Compound  Space group  System  Functional  Remark  Substitution energy E_sub [eV]
orthorhombic silver indium hafnium sulfide AgInHfS4  Imma, no. 74  In-site Ge (Ge_In), sublattice concentration 1/4  DFT-LDA  doubtful: it includes the strain energy of another functional's geometry  0.9
trigonal Hf4 Se6 Te4 Zr1  P3m1, no. 156  Te-site As (As_Te) (site 2 of 4), sublattice concentration 1/12  rVV10  -  0.9
La4AgZn2Al  R-3m  Ga substituting for Al, 1 in 4  PET-OMat-S (machine-learned potential)  -  -0.4
HfZr3Bi4  Pmmn  Sn substituting for Bi (site 1 of 3), 1 in 16  DFT-LDA  doubtful: it includes the strain energy of another functional's geometry  -0.2
monoclinic platinum silver selenide Pt2AgSe4  P2/m, no. 10  Se-site P (P_Se) (next to 1 Ag and 3 Pt), sublattice concentration 1/16  mBEEF  doubtful: it includes the strain energy of another functional's geometry  0.5
monoclinic chromium manganese gold nitride CrMn2AuN  P2, no. 3  Au-site Sb (Sb_Au), sublattice concentration 1/6  MACE-MPA-0 (machine-learned potential)  doubtful  0.6
rhombohedral intermetallic Sc4Au3Sn  R-3m, no. 166  Sn-site Ge (Ge_Sn), sublattice concentration 1/4  HSE  -  -0.3
CrB-type tantalum monoboride  -  Ta-site Hf (Hf_Ta), sublattice concentration 1/14  HSE  -  0.2